[LAK on r2SCAN geometries] InGaZnO4 (amorphous, low density, 5.24 g/cm³), Ga atom (bonded to 4 O; 3.67 Å from the defect) at an O vacancy (charge +2; the missing O was bonded to 1 In and 2 Ga; nearest metals Ga at 1.9 Å, Ga at 2.0 Å, In at 2.6 Å, In at 3.0 Å and Zn at 3.5 Å) (remark: such values missed their lab check; a learned potential made the glass): ⁷¹Ga NMR quadrupolar coupling parameter C_Q = -9.3 MHz
[LAK on r2SCAN geometries] amorphous In-Ga-Zn oxide (In:Ga:Zn = 1:3:2), Ga atom (bonded to 4 O; 3.06 Å from the defect) at an O vacancy holding two H (charge 0; as two H on metals; the missing O was bonded to 2 In and 1 Ga; nearest metals In at 1.8 Å, Ga at 1.8 Å, In at 2.3 Å, Ga at 3.1 Å and Ga at 3.2 Å) (remark: such values missed their lab check; a learned potential made the glass): ⁷¹Ga NMR quadrupolar coupling parameter C_Q = 12.6 MHz
[LAK on r2SCAN geometries] amorphous In-Ga oxide (In:Ga = 1:1), Ga atom (bonded to 4 O; 3.72 Å from the defect) at an O vacancy (charge +2; the missing O was bonded to 2 In and 1 Ga; nearest metals In at 2.2 Å, In at 2.4 Å, Ga at 2.8 Å, Ga at 3.1 Å and Ga at 3.4 Å) (remark: such values missed their lab check; a learned potential made the glass; includes a lasting rearrangement of the glass): ⁷¹Ga NMR quadrupolar coupling parameter C_Q = 18.9 MHz
[r2SCAN meta-GGA] amorphous In-Ga-Zn-O (In:Ga:Zn = 1:4:1), Ga atom (bonded to 4 O; to 5 O without the defect; 2.37 Å from the defect) at an O vacancy holding two H (charge +2; as one H on metal and a hydroxyl; the missing O was bonded to 3 Ga; nearest metals Ga at 1.8 Å, Ga at 2.4 Å, Ga at 2.8 Å, Ga at 2.9 Å and Ga at 3.1 Å) (remark: such values missed their lab check; a learned potential made the glass): ⁷¹Ga NMR quadrupolar coupling parameter C_Q = -22.0 MHz, electric-field-gradient (EFG) asymmetry η = 0.77
[LAK on r2SCAN geometries] non-crystalline Ga2O3, Ga atom (bonded to 4 O; 3.27 Å from the defect) at interstitial H (charge -1; as a hydroxyl; nearest metals Ga at 2.2 Å, Ga at 2.7 Å, Ga at 3.0 Å, Ga at 3.2 Å and Ga at 3.3 Å) (remark: such values missed their lab check; a learned potential made the glass; metals trap two of the electrons, and in HSE06 such forms are almost never as stable as charge +1; includes a lasting rearrangement of the glass): ⁷¹Ga NMR quadrupolar coupling parameter C_Q = -16.6 MHz
[HSE06 on r2SCAN geometries] amorphous Ga-Zn mixed oxide with a molar Ga-to-Zn ratio of 5:1, Ga atom (bonded to 5 O; 3.59 Å from the defect) at an O vacancy (charge 0; the missing O was bonded to 2 Ga and 1 Zn; nearest metals Ga at 1.6 Å, Ga at 1.8 Å, Zn at 2.5 Å, Ga at 3.0 Å and Ga at 3.3 Å) (remark: such values missed their lab check; a learned potential made the glass): ⁷¹Ga NMR quadrupolar coupling parameter C_Q = -18.5 MHz
[r2SCAN meta-GGA] amorphous In-Ga-Zn-O (In:Ga:Zn = 3:1:2), Ga atom (bonded to 4 O at 1.81 to 1.88 Å) (the higher in coupling of 2 such), no defects, quench #4 (remark: such values missed their lab check; a learned potential made the glass): ⁷¹Ga NMR quadrupolar coupling parameter C_Q = 18.6 MHz, electric-field-gradient (EFG) asymmetry η = 0.39